{"formula": "GaNiCr4C2", "sg": "#187", "xc": "WC", "N(E) within ~0.2 eV of EF [states/eV per atom]": 1.052}
{"formula": "Zr3Se2Te4", "sg": "#164", "case": "(0001) plane strained biaxially by -2.25%", "xc": "SOGGA", "N(E) within ~0.2 eV of EF [states/eV per atom]": 0.308}
{"formula": "Cu3Pt", "sg": "#129", "case": "biaxially strained by +2.4% in the (001) plane, cell otherwise fixed", "xc": "DFT (PBEsol)", "N(E) within ~0.2 eV of EF [states/eV per atom]": 0.534, "average of the two in-plane principal stresses (tension taken as positive) [GPa]": 8.739}
{"formula": "In2Au2AgNi", "sg": "#156", "xc": "HSEsol", "N(E) within ~0.2 eV of EF [states/eV per atom]": 0.239}
{"formula": "L12 FePd3", "sg": "Pm-3m", "case": "-2.4% uniaxial strain along [110]", "xc": "DFT (LDA)", "N(E) within ~0.2 eV of EF [states/eV per atom]": 1.035, "average electron speed at the Fermi level [10⁵ m/s]": 2.558, "spin polarization P close to the Fermi level [%]": -55.10, "largest on-site spin moment [μ_B]": 3.203, "E(ε) − E(0) [meV per atom]": 6.848, "uniaxial tensile stress (negative in compression) [GPa]": -6.838, "lab value": "unstrained FePd3 (AuCu3 type, Pm-3m): ordered moment 2.73 μB (for Fe, literature value, atomic order possibly incomplete)"}
{"formula": "Ni2Pt5", "sg": "#139", "case": "uniaxially strained by +1.5% along [110]", "xc": "HISS", "remark": "doubtful: the cells may be in different spin or electronic states, so their differences needn't come from the stated change", "N(E) within ~0.2 eV of EF [states/eV per atom]": 0.465, "spin polarization P close to the Fermi level [%]": -50.41, "largest on-site spin moment [μ_B]": 1.013}
{"formula": "Ni3Mn3Fe", "sg": "#160", "xc": "BEEF-vdW", "N(E) within ~0.2 eV of EF [states/eV per atom]": 1.509}
{"formula": "CoPtSr2Si2", "sg": "#115", "xc": "DFT (r2SCAN)", "N(E) within ~0.2 eV of EF [states/eV per atom]": 0.447}
{"formula": "GaCdTiMg", "sg": "#47", "case": "same cell size and shape as MgTiZnGa", "xc": "LDA (VWN)", "N(E) within ~0.2 eV of EF [states/eV per atom]": 0.439, "average electron speed at the Fermi level [10⁵ m/s]": 4.360}
{"formula": "PtCo4Si5", "sg": "#83", "xc": "SOGGA", "N(E) within ~0.2 eV of EF [states/eV per atom]": 0.654, "spin polarization P close to the Fermi level [%]": -13.51, "largest on-site spin moment [μ_B]": 0.302}
{"formula": "Ga2CuPdCa", "sg": "#119", "case": "P = 2.5 GPa", "xc": "vdW-DF3-opt1", "N(E) within ~0.2 eV of EF [states/eV per atom]": 0.485}
{"formula": "VPb2O4", "sg": "#139", "case": "same cell size and shape as Ba2VO4", "xc": "DFT (PBEsol)", "N(E) within ~0.2 eV of EF [states/eV per atom]": 0.443, "spin polarization P close to the Fermi level [%]": 86.86, "largest on-site spin moment [μ_B]": 0.739}
{"formula": "Mg3Y2Si2", "sg": "#12", "xc": "DFT (LDA)", "N(E) within ~0.2 eV of EF [states/eV per atom]": 0.541}
{"formula": "Al5Pt2Ir3", "sg": "#123", "case": "biaxially strained by +2% in the (001) plane, cell otherwise fixed", "xc": "SCAN", "N(E) within ~0.2 eV of EF [states/eV per atom]": 0.243}
{"formula": "Ta3CrAl2C2", "sg": "P3m1", "case": "+3% biaxial strain in the (0001) plane", "xc": "SOGGA", "N(E) within ~0.2 eV of EF [states/eV per atom]": 0.445, "E(ε) − E(0) [meV per atom]": 25.62, "average of the two in-plane principal stresses (tension taken as positive) [GPa]": 9.407}
{"formula": "Mn2Ti7", "sg": "#12", "case": "(001) plane strained biaxially by -1.6%", "xc": "vdW-DF-C09", "N(E) within ~0.2 eV of EF [states/eV per atom]": 1.052}
{"formula": "Mo2Nb2CN3", "sg": "#156", "case": "uniaxially strained by -1.2% along [0001]", "xc": "BLYP", "N(E) within ~0.2 eV of EF [states/eV per atom]": 0.447}
{"formula": "WAl8", "sg": "I4/mmm", "case": "+2% biaxial strain in the (001) plane", "xc": "MN12-L", "N(E) within ~0.2 eV of EF [states/eV per atom]": 0.448}
{"formula": "Cr6SnP", "sg": "Pm-3", "xc": "HSEsol", "N(E) within ~0.2 eV of EF [states/eV per atom]": 0.531}
{"formula": "Co7Ni2Cu", "sg": "P3m1", "case": "-1.2% uniaxial strain along [0001]", "xc": "DFT (r2SCAN)", "N(E) within ~0.2 eV of EF [states/eV per atom]": 0.677, "spin polarization P close to the Fermi level [%]": -61.45, "largest on-site spin moment [μ_B]": 1.877, "E(ε) − E(0) [meV per atom]": 1.778, "uniaxial tensile stress (negative in compression) [GPa]": -4.282}
{"formula": "PdV5", "sg": "#12", "case": "(001) plane strained biaxially by -2.25%", "xc": "optPBE-vdW", "N(E) within ~0.2 eV of EF [states/eV per atom]": 0.919}
{"formula": "beta-Sn", "sg": "I41/amd", "case": "+4.5% shear strain between [110] and [001]", "xc": "mTASK", "N(E) within ~0.2 eV of EF [states/eV per atom]": 0.403, "average electron speed at the Fermi level [10⁵ m/s]": 14.47}
{"formula": "manganese distannide", "sg": "#140", "case": "uniaxially strained by +0.8% along [001]", "xc": "SCAN", "N(E) within ~0.2 eV of EF [states/eV per atom]": 0.448, "spin polarization P close to the Fermi level [%]": -13.00, "largest on-site spin moment [μ_B]": 2.686, "lab value": "unstrained MnSn2 (CuAl2 (C16) type, I4/mcm): ordered moment 2.36 μB (for Mn, 77 K, neutron diffraction)"}
{"formula": "FeNi3", "sg": "#194", "xc": "hybrid DFT (HSE06)", "N(E) within ~0.2 eV of EF [states/eV per atom]": 0.262, "spin polarization P close to the Fermi level [%]": -10.84, "isotropic shear modulus μ (Hill approximation) [GPa]": 38.80, "Young's modulus E in the Hill approximation [GPa]": 108.2, "largest on-site spin moment [μ_B]": 3.563, "energy per atom referenced to the Pm-3m structure [meV per atom]": 81.96, "lab value": "FeNi3 (Cu3Au type, Pm-3m): ordered moment 2.97 μB (for Fe, ordered, neutron diffraction)"}
{"formula": "CoCr5", "sg": "#65", "xc": "DFT (LDA)", "N(E) within ~0.2 eV of EF [states/eV per atom]": 0.963, "spin polarization P close to the Fermi level [%]": 17.45, "largest on-site spin moment [μ_B]": 1.059}
{"formula": "HfNb4N5", "sg": "C2/m", "xc": "DFT (r2SCAN)", "N(E) within ~0.2 eV of EF [states/eV per atom]": 0.356}
{"formula": "Ir6WTa", "sg": "#187", "case": "(0001) plane strained biaxially by +2%", "xc": "DFT (LDA)", "N(E) within ~0.2 eV of EF [states/eV per atom]": 0.464}
{"formula": "Ba2Pt4CuGe3", "sg": "P-4m2", "case": "on the lattice of Ba2Au4CuGe3", "xc": "WC", "N(E) within ~0.2 eV of EF [states/eV per atom]": 0.570}
{"formula": "B4N2PSb", "sg": "#8", "case": "(100) plane strained biaxially by -2%", "xc": "GFN1-xTB (tight binding)", "N(E) within ~0.2 eV of EF [states/eV per atom]": 0.086, "E(ε) − E(0) [meV per atom]": 10.68, "average of the two in-plane principal stresses (tension taken as positive) [GPa]": -8.056}
{"formula": "Ti7Mo", "sg": "P4/mmm", "xc": "DFT (r2SCAN)", "N(E) within ~0.2 eV of EF [states/eV per atom]": 1.861}
{"formula": "TcF6", "sg": "R-3", "case": "at 4 GPa", "xc": "r2SCAN+D3(BJ)", "N(E) within ~0.2 eV of EF [states/eV per atom]": 1.545}
{"formula": "KHfTe2", "sg": "R3m", "xc": "DFT (r2SCAN)", "N(E) within ~0.2 eV of EF [states/eV per atom]": 0.516, "average electron speed at the Fermi level [10⁵ m/s]": 4.429, "isotropic shear modulus μ (Hill approximation) [GPa]": 21.80, "Young's modulus E in the Hill approximation [GPa]": 54.94, "elastic stiffness constant C11 [GPa]": 65.98, "elastic stiffness constant C12 [GPa]": 21.88}